With DFT-r2SCAN, we obtain for AgCu3O2 (space group R-3m, rhombohedral) a stiffness matrix element C11 of 103 GPa, a stiffness matrix element C12 of 69.4 GPa, a stiffness matrix element C13 of 79.3 GPa, a stiffness matrix element C33 of 98.8 GPa, a stiffness matrix element C44 of 5.5 GPa and a stiffness matrix element C14 of -2.1 GPa. With DFT-r2SCAN, we obtain for ScHf3Ga12 (space group P4mm, tetragonal) an average QTAIM atomic volume of Sc of 11.1 Å^3, an average QTAIM atomic volume of Hf of 14.9 Å^3 and an average QTAIM atomic volume of Ga of 17.7 Å^3.